Compound & System & Functional & Remark & Result \\
\hline
O_i point defect near the interface of a-Al₂O₃ on a-SiO₂ & within amorphous Al₂O₃, 0.9 Å off interface 2, attached to 4 Al in charge state q = +2, to 4 Al in charge state q = -2 & TASK & one site in one model; the defect moves or rebonds away from this site; a charge may be bound only by the small cell; the same calculation in HSE06 missed its lab check & effective correlation energy U (negative for negative-U behavior), charge state -1 -0.14 eV \\
clean Rh(111) & W atom (bonded to O and 4 Cl, and to 2 Rh of the surface) of intact adsorbed WOCl4, adsorbate coverage of 1.01 per nm² & PBEsol ΔSCF on r2SCAN+rVV10 geometries & not checked against measurements; partly dissociated, with a bond stretched by over 18%; at best metastable, as a reacted form is lower; less sure for a transition metal in a compound & work-function-corrected W 4f7/2 binding-energy shift (φ of the adsorbate-free surface added) relative to W coordinated by O and 4 Cl in the free WOCl₄ molecule -4.22 eV \\
C2H4 adsorbed on Al/Ru-terminated RuAl(110) & - & rev-vdW-DF2 & this method missed its lab check & chemisorption or physisorption energy (negative if bound) -1.37 eV; formation energy ΔEf with respect to gaseous CH₄ and H₂ 0.98 eV \\
amorphous 1:4:1 indium-gallium-zinc oxide & O atom (bonded to 1 In and 2 Ga; 3.34 Å from the defect) at interstitial H (charge -1; as a hydroxyl; nearest metals Zn at 2.4 Å, Ga at 2.4 Å, Ga at 2.4 Å, Ga at 2.5 Å and Ga at 2.7 Å) & HSE06 on r2SCAN geometries & such values missed their lab check; a learned potential made the glass; metals trap two of the electrons, and in HSE06 such forms are almost never as stable as charge +1; includes a lasting rearrangement of the glass & ¹⁷O quadrupolar coupling constant C_Q 5.76 MHz \\
rutile titanium dioxide & tantalum substituting for titanium, charge 0, spin 1/2, about C2v symmetry, nucleus: Ti with 6 O at 2.00 to 2.03 Å, with the most spin & DD-PBE0 on HSE06 geometries & not checked against measurements; the defect's images may have set the spin's place & quadrupole coupling constant eQV_zz/h for titanium-47 24.7 MHz \\
interstitial hydrogen near the interface between amorphous HfO₂ and monolayer WSe₂ & depth of 5.3 Å in amorphous HfO₂ from interface 1, 1 O neighbor(s) in charge state +1, 3 Hf neighbor(s) in charge state -1 & r2SCAN+rVV10 & one site in one model; its depth differs with its charge; the same calculation in HSE06 missed its lab check & defect level (+1/-1) above the valence band edge of monolayer WSe₂ 1.27 eV \\
the reaction N2H4* → 2 NH2* on Ru(10-15) precovered with 2.4 Me-amd per nm² & 1.69 nm² cell, Me-amd: N,N'-dimethylacetamidinate & harmonic transition-state theory on r2SCAN+rVV10//rev-vdW-DF2 & the same calculation in rev-vdW-DF2 missed its lab check on clean surfaces' barriers; any barrier to entering the layer is left out & decadic logarithm of the reactive sticking coefficient at 300 °C in the absence of blocking by the layer 0.0 \\
reaction of Ga(C₂H₅)₂(NH₂) with NH₃ to form Ga(C₂H₅)(NH₂)₂ and C₂H₆ in the gas phase & - & PW6B95-D3(BJ)//ωB97X-D3(BJ) & the same calculation in ωB97M-V missed its lab check on activation energies & enthalpic barrier at 298 K from infinitely separated reactants along the singlet reaction path 90.9 kJ mol⁻¹ \\
shorted FeCAP made of (001)-oriented Pca21 ZrO₂ and (111)-oriented, titanium-terminated TiN electrodes & 8 cation planes thick, rock-salt TiN strained to fit the film, abrupt single-domain model, polarization counted from cubic fluorite, with 1/2 O added and 1/2 H added for each outermost cation at its top interface, polarized away from the top interface, at the interface that the polarization points away from & r2SCAN+rVV10 & not checked against measurements & maximum protrusion of film oxygen beyond the film's outermost cations 1.78 Å \\
Al(CH₃)₂* + CuI* → Al(CH₃)₂I* + Cu* on Al/Cu-terminated η2-CuAl(001) (b < c < a setting) & - & harmonic transition-state theory on r2SCAN+rVV10//rev-vdW-DF2 & the same calculation in rev-vdW-DF2 missed its lab check on barriers & log10 of the forward rate constant in s⁻¹ at 200 °C, per site at unit coverages 3.9; log10 of the forward rate constant in s⁻¹ at 300 °C, per site at unit coverages 5.4; log10 of the forward rate constant in s⁻¹ at 400 °C, per site at unit coverages 6.5; common logarithm of the rate constant of the back reaction in s⁻¹ per site, at 300 °C and unit coverages 9.3 \\
SrO-terminated tetragonal SrTiO₃(001), initially bare, with 2.5 O per nm² each replaced by 2 Br & 1.21 nm² supercell & r2SCAN+rVV10 & a rebuilt layer, which a real surface needn't reach; from a provisional projection & avg. ICOHP (Ti–O back bonds, intact), before modification, surface Ti binding 1 added Br -4.44 eV; mean ICOHP per intact Ti–O back bond in the modified surface, surface Ti carrying 1 added Br -5.10 eV \\
gas-phase dissociative ionization e⁻ + GaMe2(hmds) → GaMe(hmds)⁺ + CH3 + 2 e⁻ & hmds: bis(trimethylsilyl)amido & r2SCAN-D4//ωB97X-D3(BJ) & not checked against measurements & thermochemical threshold at 0 K 8.45 eV \\